Crystal, Symmetry, System, Functional, Mass-weighted displacement ΔQ between charge states 0 and -1 [amu^½ Å], Largest atomic displacement between the 0 and -1 charge states [Å]
carbon, "Fd3̄m, cubic", "vanadium on a lattice site, net spin 1 μB at charge 0 and 2 μB at charge -1", HISS, 0.24, 0.02